Relaxed structures from a DFT study of C on Si's site at the C core of the basal 90° Shockley partial in SiC (P63mc)

They can include metastable forms and reference structures, such as a clean host or a free molecule. Learned potentials proposed many of the starting structures, and made any amorphous part.

The defect in the dipole's cell (C449Si447, charge +1, net moment 1 μB), relaxed in r2SCAN:
896
Lattice="19.5304 -20.1947 -1.4829 17.7455 20.1947 1.5496 0 0 12.3107" pbc="T T T"
Si 6.947 -4.843 -0.052
C 7.042 -2.96 -0.128
Si 5.386 -2.213 -0.067
C 19.098 -17.969 -0.022
Si 20.888 -17.339 -0.016
C 15.687 -15.425 -0.009
C 20.978 -15.448 0.003
Si 17.459 -14.801 -0.001
Si 22.766 -14.82 0.01
C 17.498 -12.908 0.018
C 22.812 -12.919 0.03
Si 15.734 -12.276 0.016
Si 21.038 -12.283 0.027
Si 26.387 -12.32 0.048
C 10.428 -10.413 0.02
C 15.736 -10.397 0.031
C 21.052 -10.39 0.043
Si 13.963 -9.781 0.029
Si 19.272 -9.759 0.041
C 8.649 -7.945 0
C 13.944 -7.902 0.044
Si 10.423 -7.355 0.032
C 31.815 -5.319 0.03
Si 28.181 -4.577 0.037
C 33.739 -2.812 -0.001
C 28.171 -2.603 0.003
Si 31.969 -2.151 -0.019
C 26.399 -10.403 0.054
Si 24.619 -9.749 0.052
C 19.252 -7.864 0.057
C 24.617 -7.833 0.065
C 29.974 -7.83 0.052
Si 15.699 -7.261 0.053
Si 21.024 -7.231 0.064
Si 26.4 -7.179 0.067
C 10.414 -5.503 0.052
C 15.648 -5.377 0.075
C 20.97 -5.339 0.083
C 26.385 -5.258 0.081
Si 12.141 -4.818 0.068
Si 17.396 -4.728 0.082
Si 22.74 -4.693 0.093
C 12.081 -2.924 0.108
C 17.28 -2.835 0.105
C 22.622 -2.799 0.122
Si 10.318 -2.392 0.108
Si 15.486 -2.221 0.109
Si 20.795 -2.187 0.113
Si 26.226 -2.075 0.131
C 15.246 -0.336 0.133
C 20.574 -0.303 0.132
Si 18.769 0.323 0.118
Si 13.416 0.272 0.165
C 7.243 0.356 0.188
Si 24.046 0.37 0.192
C 9.796 -0.515 0.328
C 25.841 -0.22 0.299
C 8.245 -0.517 0.741
C 29.621 -0.195 1.305
Si 7.876 -2.356 1.396
C 2.916 -0.31 1.44
Si 4.701 0.335 1.443
Si 31.411 0.385 1.429
Si 18.238 -17.332 1.519
C 18.325 -15.441 1.536
Si 14.83 -14.777 1.532
Si 20.104 -14.809 1.545
Si 7.77 -7.34 1.531
C 7.783 -5.475 1.508
C 4.45 -2.853 1.455
C 31.001 -2.76 1.533
Si 2.714 -2.209 1.463
Si 34.671 -2.186 1.532
Si 29.21 -2.052 1.502
C 34.881 -0.291 1.496
Si 36.68 0.335 1.512
C 4.897 2.207 1.474
C 31.584 2.274 1.502
Si 6.72 2.772 1.475
Si 33.357 2.882 1.518
Si 28.164 3.021 1.526
C 6.809 4.664 1.499
C 28.177 4.87 1.541
Si 29.946 5.451 1.54
C 12.204 9.77 1.549
Si 10.429 10.433 1.543
C 15.803 12.31 1.532
C 21.105 12.292 1.536
Si 17.587 12.934 1.53
Si 22.876 12.895 1.535
Si 12.243 12.972 1.529
C 17.65 14.828 1.511
C 22.92 14.779 1.514
Si 14.101 15.484 1.507
Si 19.439 15.458 1.507
C 19.564 17.357 1.482
Si 17.815 17.998 1.48
C 23.645 -15.46 1.551
C 14.855 -12.894 1.551
C 20.149 -12.912 1.563
C 25.485 -12.948 1.581
Si 13.09 -12.272 1.55
Si 18.38 -12.282 1.56
Si 23.708 -12.292 1.574
C 13.087 -10.405 1.564
C 18.388 -10.394 1.576
C 23.725 -10.39 1.587
Si 11.313 -9.805 1.561
Si 16.613 -9.765 1.574
Si 21.941 -9.753 1.585
Si 27.291 -9.75 1.596
C 11.304 -7.942 1.569
C 16.59 -7.876 1.59
C 21.929 -7.851 1.601
C 27.297 -7.823 1.602
Si 13.057 -7.298 1.582
Si 18.354 -7.243 1.598
Si 23.708 -7.21 1.607
Si 29.08 -7.173 1.59
C 13.021 -5.421 1.604
C 18.298 -5.355 1.617
C 23.667 -5.311 1.625
C 29.095 -5.239 1.578
Si 9.541 -4.892 1.581
Si 14.756 -4.754 1.615
Si 20.057 -4.714 1.626
Si 30.926 -4.662 1.566
Si 25.447 -4.646 1.63
C 9.546 -3.037 1.631
C 14.65 -2.86 1.643
C 19.936 -2.821 1.648
Si 18.128 -2.201 1.644
C 10.497 2.071 1.638
C 15.934 2.2 1.635
C 21.247 2.231 1.64
C 26.428 2.39 1.637
Si 12.3 2.763 1.631
Si 17.699 2.837 1.63
Si 22.986 2.878 1.642
C 12.228 4.661 1.597
C 17.611 4.726 1.605
C 22.919 4.763 1.608
Si 8.619 5.27 1.558
Si 14.016 5.327 1.596
Si 19.378 5.367 1.603
Si 24.662 5.434 1.594
C 8.632 7.203 1.554
C 13.987 7.234 1.575
C 19.338 7.26 1.581
C 24.642 7.305 1.575
C 29.952 7.321 1.558
Si 12.199 7.855 1.566
Si 17.557 7.881 1.576
Si 22.868 7.898 1.577
Si 28.178 7.923 1.56
C 17.551 9.773 1.556
C 22.857 9.773 1.561
Si 15.777 10.407 1.55
Si 21.09 10.402 1.555
Si 26.398 10.384 1.562
C 25.353 -2.747 1.667
Si 12.867 -2.266 1.656
Si 23.488 -2.156 1.665
C 12.537 -0.387 1.721
C 17.916 -0.316 1.657
C 23.218 -0.278 1.716
Si 16.102 0.308 1.663
Si 21.418 0.339 1.675
Si 10.666 0.178 1.824
Si 26.623 0.545 1.881
Si 28.832 0.548 2.808
C 5.547 -0.345 2.944
Si 7.316 0.279 2.859
Si 6.934 -4.838 3.029
C 7.005 -2.95 2.964
Si 5.316 -2.252 2.999
C 32.239 -0.264 2.982
Si 2.053 0.328 2.99
Si 34.035 0.349 3.031
C 7.649 2.121 2.985
C 2.224 2.218 3.007
C 29.006 2.395 3.043
Si 4.022 2.848 3.015
Si 30.765 2.943 3.048
Si 5.917 5.337 3.046
C 14.979 14.841 3.049
C 20.296 14.817 3.049
Si 22.076 15.433 3.043
Si 16.781 15.466 3.046
C 16.9 17.365 3.024
C 19.097 -17.969 3.059
Si 20.887 -17.34 3.067
C 15.687 -15.425 3.069
C 20.978 -15.448 3.082
Si 17.459 -14.801 3.078
Si 22.766 -14.817 3.093
C 17.498 -12.908 3.096
C 22.812 -12.917 3.11
Si 15.734 -12.276 3.093
Si 21.038 -12.283 3.106
Si 26.387 -12.314 3.128
C 10.427 -10.412 3.096
C 15.736 -10.397 3.108
C 21.051 -10.39 3.12
C 26.398 -10.4 3.132
Si 13.963 -9.78 3.106
Si 19.272 -9.759 3.118
Si 24.618 -9.747 3.13
C 8.649 -7.942 3.075
C 13.943 -7.9 3.119
C 19.252 -7.863 3.134
C 24.617 -7.832 3.143
C 29.973 -7.829 3.13
Si 10.421 -7.349 3.102
Si 15.699 -7.26 3.13
Si 21.024 -7.23 3.142
Si 26.4 -7.179 3.145
C 10.411 -5.492 3.117
C 31.815 -5.319 3.108
Si 12.143 -4.818 3.145
Si 28.181 -4.577 3.115
C 33.74 -2.812 3.077
C 28.171 -2.603 3.08
Si 31.969 -2.151 3.059
C 34.203 2.239 3.056
Si 9.541 2.69 3.136
C 9.517 4.615 3.115
C 14.93 4.707 3.14
C 20.274 4.74 3.146
C 25.543 4.834 3.134
C 30.81 4.816 3.074
Si 11.316 5.291 3.127
Si 16.707 5.353 3.138
Si 22.029 5.384 3.142
Si 27.298 5.468 3.09
C 11.306 7.212 3.108
C 16.669 7.252 3.117
C 21.995 7.272 3.119
C 27.293 7.329 3.098
Si 9.528 7.859 3.093
Si 14.883 7.871 3.111
Si 20.219 7.886 3.116
Si 25.519 7.916 3.11
C 9.535 9.781 3.083
C 14.881 9.771 3.092
C 20.208 9.772 3.097
C 25.511 9.779 3.102
Si 13.104 10.413 3.085
Si 18.439 10.406 3.092
Si 23.739 10.392 3.097
C 13.127 12.325 3.07
C 18.461 12.304 3.072
C 23.743 12.27 3.078
Si 14.921 12.944 3.067
Si 20.237 12.924 3.071
C 15.647 -5.376 3.15
C 20.971 -5.339 3.161
C 26.385 -5.258 3.158
Si 17.396 -4.728 3.158
Si 22.74 -4.693 3.17
C 12.082 -2.933 3.186
C 17.278 -2.835 3.18
C 22.622 -2.799 3.199
Si 10.322 -2.398 3.205
Si 15.483 -2.221 3.183
Si 20.796 -2.186 3.19
Si 26.226 -2.075 3.209
C 15.241 -0.336 3.204
C 20.575 -0.303 3.208
Si 13.409 0.273 3.24
Si 18.77 0.323 3.194
C 13.238 2.165 3.178
C 18.603 2.216 3.172
C 23.865 2.261 3.187
Si 15.017 2.815 3.169
Si 20.356 2.853 3.173
Si 25.568 2.972 3.174
Si 24.046 0.37 3.27
C 25.841 -0.22 3.377
C 9.869 -0.562 3.465
C 8.303 -0.564 4.104
C 29.622 -0.196 4.383
C 4.434 -2.87 4.543
Si 7.89 -2.392 4.498
Si 2.707 -2.212 4.548
C 2.909 -0.313 4.523
Si 4.709 0.31 4.509
Si 31.412 0.385 4.507
C 4.917 2.196 4.538
Si 6.75 2.794 4.547
C 18.001 19.893 4.538
Si 18.238 -17.332 4.599
C 23.651 -15.466 4.627
C 18.325 -15.441 4.615
Si 14.83 -14.777 4.61
Si 20.104 -14.809 4.624
C 14.855 -12.894 4.629
C 20.15 -12.912 4.641
Si 13.089 -12.272 4.627
Si 18.38 -12.282 4.638
C 13.087 -10.405 4.64
Si 11.313 -9.804 4.636
C 11.302 -7.94 4.641
Si 7.767 -7.343 4.607
C 7.78 -5.481 4.584
Si 30.926 -4.661 4.644
C 31.002 -2.76 4.612
Si 34.671 -2.186 4.611
Si 29.21 -2.052 4.58
C 34.88 -0.292 4.577
Si 36.679 0.334 4.597
C 31.585 2.274 4.58
Si 33.357 2.881 4.597
Si 28.164 3.021 4.603
C 6.81 4.686 4.582
C 28.176 4.87 4.618
Si 8.623 5.288 4.639
Si 29.946 5.451 4.618
C 8.633 7.215 4.633
C 29.952 7.321 4.636
Si 12.203 7.862 4.644
Si 28.178 7.923 4.638
C 12.205 9.774 4.627
C 17.551 9.773 4.634
C 22.857 9.773 4.638
Si 10.429 10.435 4.621
Si 15.776 10.407 4.628
Si 21.089 10.401 4.633
Si 26.397 10.386 4.638
C 15.801 12.31 4.609
C 21.102 12.291 4.613
Si 17.586 12.933 4.608
Si 22.873 12.894 4.612
Si 12.243 12.972 4.607
C 17.648 14.827 4.589
C 22.911 14.777 4.59
Si 14.101 15.484 4.585
Si 19.437 15.455 4.585
C 19.56 17.355 4.559
Si 17.81 17.996 4.559
C 25.485 -12.944 4.662
Si 23.709 -12.291 4.654
C 18.389 -10.394 4.653
C 23.725 -10.389 4.666
Si 16.614 -9.766 4.651
Si 21.941 -9.753 4.663
Si 27.291 -9.75 4.675
C 16.59 -7.876 4.666
C 21.929 -7.851 4.678
C 27.296 -7.822 4.681
Si 13.057 -7.3 4.658
Si 18.354 -7.243 4.675
Si 23.708 -7.21 4.685
Si 29.08 -7.173 4.669
C 13.023 -5.426 4.679
C 18.298 -5.356 4.694
C 23.667 -5.311 4.703
C 29.095 -5.238 4.656
Si 9.546 -4.912 4.661
Si 14.757 -4.755 4.692
Si 20.057 -4.714 4.703
Si 25.447 -4.646 4.708
C 9.559 -3.077 4.713
C 14.655 -2.861 4.719
C 19.937 -2.821 4.725
C 25.353 -2.747 4.745
Si 12.874 -2.265 4.733
Si 18.13 -2.202 4.719
Si 23.488 -2.156 4.743
C 17.918 -0.316 4.731
Si 16.105 0.308 4.735
C 10.502 2.083 4.707
C 15.935 2.201 4.711
C 21.247 2.231 4.717
C 26.428 2.39 4.715
Si 12.304 2.768 4.707
Si 17.7 2.838 4.707
Si 22.985 2.878 4.719
C 12.233 4.668 4.673
C 17.612 4.726 4.682
C 22.919 4.763 4.685
Si 14.02 5.33 4.674
Si 19.378 5.367 4.68
Si 24.662 5.434 4.672
C 13.99 7.237 4.653
C 19.338 7.26 4.658
C 24.642 7.305 4.652
Si 17.558 7.881 4.653
Si 22.868 7.898 4.654
C 12.568 -0.382 4.807
C 23.218 -0.278 4.794
Si 21.418 0.339 4.752
Si 10.703 0.185 4.915
Si 26.622 0.545 4.959
Si 7.47 0.225 5.81
Si 28.831 0.548 5.885
C 5.612 -0.352 5.987
C 7.676 2.113 6.049
C 19.1 -17.969 6.137
Si 20.893 -17.342 6.143
C 15.686 -15.425 6.146
Si 6.938 -4.848 6.113
C 7.017 -2.971 6.054
Si 5.336 -2.251 6.067
Si 31.97 -2.151 6.138
C 32.24 -0.264 6.062
Si 2.064 0.326 6.073
Si 34.037 0.349 6.111
C 2.233 2.216 6.084
C 34.203 2.239 6.135
C 29.006 2.395 6.121
Si 4.04 2.837 6.086
Si 30.764 2.943 6.126
Si 5.921 5.341 6.127
C 13.128 12.326 6.149
C 18.459 12.302 6.15
Si 14.921 12.944 6.145
Si 20.235 12.921 6.149
C 14.979 14.841 6.127
C 20.291 14.812 6.129
Si 22.07 15.424 6.125
Si 16.781 15.466 6.125
C 16.9 17.365 6.104
C 20.981 -15.45 6.16
Si 17.458 -14.8 6.155
Si 22.771 -14.823 6.169
C 17.498 -12.908 6.173
C 22.813 -12.921 6.188
Si 15.734 -12.276 6.171
Si 21.039 -12.284 6.184
Si 26.388 -12.319 6.209
C 10.428 -10.412 6.173
C 15.736 -10.397 6.186
C 21.052 -10.391 6.198
C 26.398 -10.402 6.212
Si 13.964 -9.781 6.182
Si 19.272 -9.76 6.196
Si 24.619 -9.749 6.209
C 8.648 -7.945 6.152
C 13.944 -7.904 6.195
C 19.252 -7.864 6.212
C 24.617 -7.833 6.221
C 29.974 -7.829 6.209
Si 10.423 -7.357 6.18
Si 15.7 -7.262 6.206
Si 21.024 -7.231 6.22
Si 26.4 -7.179 6.223
C 10.417 -5.507 6.196
C 15.65 -5.378 6.226
C 20.97 -5.339 6.239
C 26.385 -5.258 6.236
C 31.815 -5.319 6.186
Si 12.147 -4.826 6.221
Si 17.398 -4.729 6.235
Si 22.74 -4.693 6.248
Si 28.181 -4.577 6.193
C 33.741 -2.812 6.156
C 28.171 -2.603 6.158
Si 9.546 2.692 6.207
Si 15.02 2.817 6.246
C 9.525 4.623 6.192
C 14.933 4.709 6.218
C 20.273 4.739 6.224
C 25.543 4.834 6.212
C 30.81 4.817 6.152
Si 11.32 5.296 6.204
Si 16.709 5.354 6.216
Si 22.029 5.384 6.22
Si 27.298 5.468 6.168
C 11.309 7.217 6.185
C 16.67 7.252 6.195
C 21.995 7.271 6.197
C 27.293 7.329 6.175
Si 9.53 7.864 6.172
Si 14.884 7.872 6.189
Si 20.219 7.886 6.194
Si 25.519 7.916 6.187
C 9.536 9.784 6.162
C 14.882 9.771 6.17
C 20.208 9.772 6.175
C 25.511 9.779 6.178
Si 13.105 10.415 6.164
Si 18.438 10.405 6.17
Si 23.738 10.391 6.174
C 23.74 12.268 6.155
C 12.094 -2.94 6.261
C 17.284 -2.836 6.256
C 22.622 -2.799 6.277
Si 10.334 -2.412 6.278
Si 15.493 -2.222 6.258
Si 20.795 -2.187 6.268
Si 26.226 -2.075 6.287
C 15.26 -0.336 6.281
C 20.574 -0.303 6.286
Si 13.441 0.274 6.315
Si 18.768 0.323 6.271
Si 24.046 0.37 6.347
C 13.244 2.167 6.255
C 18.602 2.215 6.25
C 23.865 2.261 6.265
Si 20.355 2.852 6.251
Si 25.568 2.972 6.251
C 9.903 -0.575 6.545
C 25.841 -0.22 6.454
C 8.336 -0.557 7.181
C 29.621 -0.195 7.46
C 4.45 -2.864 7.622
Si 7.909 -2.383 7.577
Si 2.722 -2.21 7.625
C 2.946 -0.313 7.6
Si 4.769 0.3 7.567
Si 31.41 0.385 7.585
C 4.936 2.188 7.611
Si 6.771 2.776 7.608
C 19.559 17.354 7.643
Si 17.812 17.997 7.641
C 18.006 19.893 7.621
Si 18.239 -17.331 7.674
C 23.654 -15.474 7.704
C 18.325 -15.44 7.692
Si 14.83 -14.777 7.687
Si 20.104 -14.809 7.699
C 25.49 -12.963 7.744
C 14.855 -12.894 7.706
C 20.149 -12.912 7.718
Si 13.09 -12.272 7.705
Si 18.38 -12.282 7.715
Si 23.713 -12.299 7.732
C 13.088 -10.406 7.719
C 18.388 -10.394 7.731
C 23.727 -10.394 7.743
Si 11.314 -9.808 7.714
Si 16.613 -9.766 7.729
Si 21.943 -9.755 7.741
C 11.305 -7.946 7.72
C 16.589 -7.876 7.744
Si 7.769 -7.348 7.686
Si 13.059 -7.306 7.734
Si 29.08 -7.173 7.747
C 7.785 -5.489 7.665
C 29.095 -5.239 7.734
Si 9.55 -4.922 7.736
Si 30.926 -4.662 7.722
C 31.001 -2.76 7.689
Si 34.673 -2.186 7.691
Si 29.21 -2.052 7.658
C 34.886 -0.291 7.658
Si 36.689 0.334 7.678
C 31.584 2.274 7.657
Si 33.356 2.882 7.674
Si 28.164 3.021 7.681
C 6.819 4.674 7.659
C 28.176 4.87 7.696
Si 8.627 5.286 7.715
Si 24.662 5.434 7.749
Si 29.946 5.451 7.695
C 8.635 7.214 7.71
C 13.99 7.238 7.731
C 19.338 7.26 7.736
C 24.642 7.305 7.73
C 29.952 7.321 7.713
Si 12.204 7.862 7.723
Si 17.558 7.88 7.732
Si 22.868 7.898 7.732
Si 28.178 7.923 7.715
C 12.206 9.775 7.706
C 17.551 9.772 7.712
C 22.857 9.772 7.716
Si 10.429 10.435 7.701
Si 15.776 10.407 7.706
Si 21.089 10.4 7.711
Si 26.397 10.384 7.715
C 15.801 12.31 7.688
C 21.101 12.289 7.691
Si 17.586 12.933 7.686
Si 22.873 12.892 7.691
Si 12.243 12.972 7.686
C 17.648 14.827 7.668
C 22.912 14.772 7.669
Si 14.102 15.484 7.664
Si 19.437 15.454 7.665
Si 27.291 -9.751 7.753
C 21.93 -7.852 7.756
C 27.297 -7.823 7.758
Si 18.354 -7.243 7.753
Si 23.708 -7.21 7.763
C 13.03 -5.435 7.753
C 18.298 -5.356 7.772
C 23.667 -5.312 7.781
Si 14.762 -4.758 7.768
Si 20.057 -4.714 7.781
Si 25.447 -4.646 7.786
C 9.573 -3.091 7.789
C 14.669 -2.865 7.793
C 19.936 -2.821 7.803
C 25.352 -2.747 7.823
Si 12.894 -2.273 7.803
Si 18.13 -2.203 7.799
Si 23.488 -2.156 7.821
C 17.919 -0.317 7.812
Si 16.108 0.307 7.817
Si 21.417 0.339 7.83
C 10.513 2.074 7.782
C 15.935 2.2 7.791
C 21.246 2.231 7.795
C 26.428 2.391 7.792
Si 12.307 2.769 7.783
Si 17.7 2.837 7.786
Si 22.985 2.878 7.797
C 12.235 4.669 7.75
C 17.612 4.726 7.761
C 22.919 4.763 7.763
Si 14.021 5.331 7.751
Si 19.378 5.367 7.758
C 12.607 -0.387 7.872
C 23.217 -0.278 7.872
Si 10.765 0.169 7.969
Si 26.622 0.545 8.036
Si 7.521 0.239 8.862
Si 28.831 0.548 8.963
C 7.03 -2.971 9.132
Si 5.359 -2.242 9.146
C 5.668 -0.347 9.083
C 32.238 -0.264 9.138
C 7.689 2.107 9.138
C 19.1 -17.968 9.211
Si 20.892 -17.34 9.215
C 15.686 -15.425 9.224
C 20.979 -15.449 9.235
Si 17.458 -14.8 9.232
Si 22.769 -14.823 9.242
Si 15.734 -12.276 9.249
C 8.65 -7.948 9.231
Si 6.946 -4.846 9.191
C 33.739 -2.812 9.233
C 28.171 -2.603 9.236
Si 31.969 -2.151 9.215
Si 2.101 0.325 9.153
Si 34.035 0.349 9.187
C 2.24 2.215 9.16
C 34.202 2.24 9.212
C 29.006 2.395 9.199
Si 4.046 2.829 9.154
Si 30.764 2.943 9.203
C 30.81 4.817 9.23
Si 5.931 5.311 9.209
Si 27.298 5.468 9.245
C 9.536 9.781 9.241
C 14.882 9.771 9.249
Si 13.104 10.413 9.243
Si 18.439 10.406 9.248
C 13.128 12.326 9.227
C 18.46 12.303 9.228
C 23.741 12.267 9.235
Si 14.921 12.944 9.224
Si 20.237 12.923 9.227
C 14.98 14.841 9.206
C 20.296 14.815 9.207
Si 22.076 15.429 9.203
Si 16.782 15.466 9.204
C 16.903 17.365 9.185
C 17.498 -12.908 9.251
C 22.812 -12.922 9.264
Si 21.038 -12.284 9.26
Si 26.389 -12.322 9.284
C 10.429 -10.413 9.252
C 15.736 -10.397 9.264
C 21.052 -10.391 9.276
C 26.399 -10.404 9.288
Si 13.963 -9.781 9.262
Si 19.272 -9.76 9.274
Si 24.62 -9.75 9.285
C 13.943 -7.902 9.276
C 19.252 -7.864 9.29
C 24.617 -7.834 9.298
C 29.974 -7.83 9.286
Si 10.425 -7.361 9.258
Si 15.699 -7.262 9.286
Si 21.024 -7.231 9.297
Si 26.4 -7.18 9.3
C 10.424 -5.511 9.274
C 15.648 -5.378 9.307
C 20.97 -5.34 9.316
C 26.385 -5.258 9.314
C 31.815 -5.319 9.263
Si 12.161 -4.84 9.297
Si 17.397 -4.729 9.315
Si 22.739 -4.693 9.326
Si 28.181 -4.577 9.27
C 12.133 -2.967 9.332
C 17.282 -2.837 9.337
Si 10.389 -2.461 9.341
Si 15.49 -2.224 9.34
Si 20.795 -2.187 9.346
C 13.24 2.164 9.335
C 18.602 2.215 9.329
C 23.865 2.261 9.342
Si 9.55 2.692 9.277
Si 15.018 2.816 9.325
Si 20.355 2.852 9.329
Si 25.568 2.972 9.329
C 9.527 4.618 9.266
C 14.931 4.707 9.297
C 20.273 4.739 9.302
C 25.543 4.834 9.289
Si 11.319 5.293 9.28
Si 16.708 5.353 9.295
Si 22.029 5.384 9.298
C 11.309 7.214 9.262
C 16.669 7.252 9.274
C 21.995 7.271 9.275
C 27.294 7.329 9.253
Si 9.529 7.858 9.251
Si 14.883 7.871 9.268
Si 20.219 7.886 9.272
Si 25.519 7.915 9.265
C 20.208 9.772 9.253
C 25.511 9.778 9.256
Si 23.738 10.39 9.252
C 22.622 -2.799 9.355
Si 26.226 -2.075 9.365
C 15.257 -0.338 9.365
C 20.574 -0.303 9.365
Si 13.435 0.273 9.397
Si 18.769 0.323 9.351
Si 24.046 0.37 9.425
C 10.005 -0.636 9.544
C 25.84 -0.22 9.532
C 8.554 -0.704 9.978
C 29.621 -0.195 10.538
Si 7.955 -2.374 10.634
C 7.791 -5.49 10.741
C 4.471 -2.834 10.71
Si 2.734 -2.203 10.708
Si 29.209 -2.052 10.735
C 2.993 -0.31 10.699
C 34.884 -0.291 10.73
Si 4.84 0.318 10.668
Si 36.685 0.336 10.747
Si 31.41 0.385 10.662
C 4.926 2.188 10.689
C 31.584 2.274 10.735
Si 6.757 2.695 10.701
C 17.652 14.829 10.746
Si 14.101 15.484 10.741
Si 19.443 15.458 10.743
C 19.572 17.358 10.724
Si 17.821 17.998 10.719
C 18.029 19.894 10.702
Si 18.239 -17.331 10.75
C 23.649 -15.468 10.779
C 18.325 -15.44 10.769
Si 14.83 -14.777 10.765
Si 20.104 -14.809 10.776
C 25.486 -12.956 10.814
C 14.855 -12.894 10.784
C 20.149 -12.912 10.795
Si 13.09 -12.272 10.783
Si 18.38 -12.282 10.793
Si 23.71 -12.296 10.806
C 13.088 -10.405 10.797
C 18.388 -10.394 10.809
C 23.726 -10.392 10.82
Si 11.313 -9.806 10.794
Si 16.613 -9.766 10.807
Si 21.942 -9.755 10.818
Si 27.291 -9.752 10.829
C 11.303 -7.942 10.802
C 16.59 -7.876 10.823
C 21.929 -7.852 10.834
C 27.297 -7.823 10.836
Si 7.771 -7.348 10.764
Si 13.058 -7.303 10.819
Si 18.354 -7.243 10.831
Si 23.708 -7.21 10.84
Si 29.08 -7.174 10.824
C 13.025 -5.43 10.842
C 29.094 -5.239 10.811
Si 9.559 -4.927 10.816
Si 30.926 -4.661 10.799
C 31.001 -2.76 10.766
Si 34.672 -2.185 10.766
Si 33.356 2.882 10.751
Si 28.164 3.021 10.759
C 6.826 4.622 10.756
C 12.228 4.661 10.829
C 17.612 4.726 10.839
C 22.919 4.763 10.841
C 28.176 4.87 10.774
Si 8.622 5.261 10.794
Si 14.017 5.327 10.83
Si 19.378 5.366 10.836
Si 24.662 5.434 10.827
Si 29.946 5.451 10.773
C 8.633 7.199 10.789
C 13.988 7.234 10.809
C 19.338 7.26 10.814
C 24.642 7.305 10.808
C 29.953 7.321 10.791
Si 12.2 7.856 10.801
Si 17.558 7.881 10.81
Si 22.868 7.898 10.81
Si 28.179 7.922 10.793
C 12.205 9.77 10.785
C 17.551 9.773 10.79
C 22.857 9.772 10.794
Si 10.429 10.433 10.778
Si 15.777 10.407 10.784
Si 21.09 10.401 10.789
Si 26.398 10.382 10.794
C 15.803 12.31 10.766
C 21.103 12.291 10.769
Si 17.588 12.934 10.764
Si 22.874 12.895 10.77
Si 12.243 12.972 10.763
C 22.916 14.779 10.75
C 18.297 -5.356 10.851
C 23.667 -5.312 10.859
Si 14.759 -4.757 10.85
Si 20.056 -4.714 10.859
Si 25.447 -4.646 10.863
C 9.599 -3.104 10.86
C 14.661 -2.863 10.879
C 19.936 -2.821 10.882
C 25.352 -2.747 10.9
Si 12.882 -2.27 10.887
Si 18.129 -2.202 10.878
Si 23.488 -2.156 10.899
C 17.918 -0.317 10.891
C 23.218 -0.278 10.95
Si 16.105 0.307 10.898
Si 21.418 0.339 10.908
C 10.492 2.066 10.853
C 15.934 2.199 10.869
C 21.247 2.231 10.873
C 26.428 2.391 10.87
Si 12.298 2.762 10.861
Si 17.699 2.837 10.864
Si 22.985 2.878 10.875
C 12.574 -0.385 10.958
Si 10.702 0.179 11.041
Si 26.622 0.545 11.114
Si 28.831 0.548 12.041
C 32.238 -0.264 12.215
Si 2.072 0.33 12.214
C 2.231 2.219 12.235
Si 4.033 2.839 12.234
C 5.771 -0.243 12.277
Si 34.035 0.349 12.262
C 7.584 1.876 12.263
C 34.203 2.239 12.288
C 29.006 2.395 12.276
Si 30.764 2.943 12.281
C 9.498 4.568 12.348
C 30.81 4.817 12.307
Si 5.923 5.324 12.273
Si 27.299 5.468 12.323
C 11.3 7.199 12.341
C 27.294 7.329 12.331
Si 9.526 7.854 12.326
Si 14.882 7.87 12.345
Si 20.219 7.886 12.35
Si 25.519 7.916 12.343
C 9.535 9.778 12.317
C 14.882 9.77 12.326
C 20.209 9.772 12.331
C 25.511 9.778 12.335
Si 13.104 10.413 12.32
Si 18.44 10.407 12.325
Si 23.739 10.391 12.33
C 13.128 12.325 12.304
C 18.463 12.305 12.306
C 23.742 12.267 12.312
Si 14.921 12.944 12.301
Si 20.24 12.927 12.304
C 14.979 14.841 12.283
C 20.303 14.822 12.285
Si 22.086 15.442 12.285
Si 16.782 15.466 12.28
C 16.902 17.365 12.258
C 13.235 2.163 12.413
C 18.603 2.215 12.406
C 23.865 2.261 12.42
Si 9.523 2.609 12.376
Si 15.016 2.815 12.403
Si 20.356 2.852 12.406
Si 25.568 2.972 12.407
C 14.93 4.706 12.374
C 20.273 4.739 12.38
C 25.543 4.834 12.367
Si 11.306 5.27 12.359
Si 16.707 5.352 12.372
Si 22.029 5.384 12.375
C 16.668 7.251 12.351
C 21.995 7.271 12.353
C 18.012 19.895 13.767
